{"formula": "tetragonal CrZnZr₂(110) slab", "sg": "P4/mmm, no. 123", "case": "11.5 Å film", "xc": "r2SCAN", "remark": "doubtful: the reference from which the result counts may be unsound", "surface formation energy [J m⁻²]": 1.29}
{"formula": "tetragonal Pb₃SeSn₂Te₄(001) slab", "sg": "I4/mmm, no. 139", "case": "15.8 Å film", "xc": "HSE06", "calculated electronic band gap [eV]": 0.68}
{"formula": "orthorhombic AsLaTe", "sg": "Pnma, no. 62", "xc": "CAM-B3LYP", "remark": "doubtful", "calculated electronic band gap [eV]": 2.72}
{"formula": "CaPdAlSi2", "sg": "I-4m2", "case": "Ga substituting for Si, 1 in 18", "xc": "AM05", "electronic density of states near the Fermi level (within about 0.4 eV) [states/eV per atom]": 0.215}
{"formula": "tetragonal BaGe₂Mg₂", "sg": "I4/mmm, no. 139", "case": "Pb at the Mg position, 1 in 10", "xc": "r2SCAN", "length of lattice vector a [angstrom]": 4.671, "lattice constant c [angstrom]": 11.57, "⟨d⟩ from the doped site to its 4 NNs [angstrom]": 2.960, "change in average atomic volume [%]": 2.094}
{"formula": "cubic Co₂ScTi", "sg": "Fm3̄m, no. 225", "xc": "MACE-MPA-0 (machine-learned potential)", "bulk modulus B_0 [GPa]": 150}
{"formula": "monoclinic CGaTi₃", "sg": "C2/m, no. 12", "case": "Ta at the Ti position (next to 1 C), 1 in 18", "xc": "r2SCAN", "length of lattice vector a [angstrom]": 10.67, "b lattice parameter [angstrom]": 3.111, "lattice constant c [angstrom]": 8.834, "mean separation between the doped site and its nearest neighbour (NN) [angstrom]": 2.140, "change in average atomic volume [%]": 0.029}
{"formula": "orthorhombic Co₃Ni₃PdPt", "sg": "Fmmm, no. 69", "xc": "r2SCAN", "ΔE_f [eV per atom]": -0.05}
{"formula": "BaScAu", "sg": "P4/nmm", "case": "(100) surface, 12.0 Å film", "xc": "PBEsol", "workfunction [eV]": 2.64}
{"formula": "CuCo2Sn2", "sg": "Pmma", "xc": "TM", "electronic density of states near the Fermi level (within about 0.4 eV) [states/eV per atom]": 0.604, "DOS spin polarization near E_F [%]": -9.70, "largest on-site spin moment [μ_B]": 0.547}
{"formula": "orthorhombic Al₃Nb₁₂Sn", "sg": "Pmmm, no. 47", "case": "neutral Nb-site vacancy (site 5 of 5), 32-atom cell", "xc": "r2SCAN", "mean outward relaxation of the nearest neighbours around the defect [angstrom]": 0.015, "largest displacement of a host atom [angstrom]": 0.222}
{"formula": "monoclinic Ga₂O₇Ti₂", "sg": "P2₁/c, no. 14", "xc": "HSEsol", "remark": "doubtful", "m_e* [m_0]": 2.88}
{"formula": "tetragonal Co₂HfSi₂", "sg": "I4/mmm, no. 139", "case": "Cu at the Si position, 1 in 10", "xc": "r2SCAN", "substitutional energy [eV]": 2.18}
{"formula": "tetragonal Ge₂HfNi₂(100) slab", "sg": "P4/nmm, no. 129", "case": "7.5 Å film", "xc": "PBEsol", "electronic density of states near the Fermi level (within about 0.2 eV) [states/eV per atom]": 0.621}
{"formula": "orthorhombic RuTi₃(010) slab", "sg": "Immm, no. 71", "case": "13.3 Å film", "xc": "PBEsol", "calculated electronic band gap [eV]": 0.00}
{"formula": "InSn2Sb", "sg": "I-42d", "case": "(110) surface, 9.3 Å film", "xc": "r2SCAN", "electronic density of states near the Fermi level (within about 0.2 eV) [states/eV per atom]": 0.171}
{"formula": "beta-W-type InNb₃", "case": "Hf at the In position, 1 in 8", "xc": "r2SCAN", "electronic density of states near the Fermi level (within about 0.4 eV) [states/eV per atom]": 1.134}
{"formula": "tetragonal AgTi₂Zr₃", "sg": "P4/mmm, no. 123", "xc": "PBEsol", "mean atomic volume [Å³ per atom]": 19.4}
{"formula": "trigonal Al₃NbTi₂", "sg": "P3̄m1, no. 164", "xc": "PBEsol", "mean atomic volume [Å³ per atom]": 16.1}
{"formula": "monoclinic Ca₂InZn₃", "sg": "Cm, no. 8", "case": "Ag at the In position, 1 in 4", "xc": "HISS", "electronic density of states near the Fermi level (within about 0.4 eV) [states/eV per atom]": 0.396}
{"formula": "tetragonal Ba₄PSn(101) slab", "sg": "P4/mmm, no. 123", "case": "13.7 Å film", "xc": "r2SCAN", "mean NN distance [angstrom]": 3.402, "separation of the film's two opposite outermost atomic planes [angstrom]": 11.89, "shortest interatomic contact [angstrom]": 3.337}
{"formula": "Y3Sc3In2N8", "sg": "Pm", "case": "Hg substituting for In (site 1 of 2), 1 in 4", "xc": "HSE12", "remark": "doubtful: the moment doesn't fit the electron count, so bands are partly filled on this k-mesh", "calculated max. energy gap near E_F [eV]": 1.392, "calculated gap between the highest occupied and lowest unoccupied levels [eV]": 0.000, "net spin magnetization integrated over the cell [μ_B]": 0.500, "largest on-site spin moment [μ_B]": 0.075}
{"formula": "tetragonal IrLa₂Pd", "sg": "P4/mmm, no. 123", "xc": "PET-OMAD-S (machine-learned potential)", "mean atomic volume [Å³ per atom]": 23.1}
{"formula": "Ti2S3", "sg": "P-31c", "case": "neutral Ti vacancy (site 1 of 3), 40-atom cell, Ti-rich", "xc": "r²SCAN+D3(BJ)", "formation energy [eV]": 3.77}
{"formula": "cubic IrRh₃", "sg": "Pm3̄m, no. 221", "case": "Au at the Rh position, 1 in 24", "xc": "r2SCAN", "substitutional energy [eV]": 0.91}
{"formula": "Mo₂Se₄Te₂Zr", "case": "neutral Mo-site vacancy (next to 3 Se and 3 Te) in a sheet, 27-atom cell", "xc": "LDA", "remark": "doubtful", "workfunction [eV]": 5.07}
{"formula": "tetragonal Ga₉ScY₂", "sg": "P4/mmm, no. 123", "xc": "HSE06", "electronic density of states near the Fermi level (within about 0.4 eV) [states/eV per atom]": 0.330}
{"formula": "orthorhombic BaFeO₄Sr", "sg": "Cmcm, no. 63", "xc": "PBEsol", "remark": "doubtful", "DOS spin polarization near E_F [%]": -64.13}
{"formula": "LaPt4Au8", "sg": "I4/mmm", "xc": "LDA", "electronic density of states near the Fermi level (within about 0.4 eV) [states/eV per atom]": 0.447}
{"formula": "RuCo2Al", "case": "(110) film, about 8 Å thick", "xc": "PBEsol+DMFT", "largest local d moment surviving at long times in the paramagnet [μ_B]": 1.013, "max. instantaneous d moment [μ_B]": 1.620, "quasi-particle mass in units of the bare band mass": 2.606}
{"formula": "Fe5CoRh2", "sg": "I4/mmm", "xc": "PBEsol", "calculated electronic band gap [eV]": 0.00}
{"formula": "monoclinic MgO₄SiZn", "sg": "Cm, no. 8", "xc": "r2SCAN", "calculated max. energy gap near E_F [eV]": 3.016, "calculated gap between the highest occupied and lowest unoccupied levels [eV]": 3.016}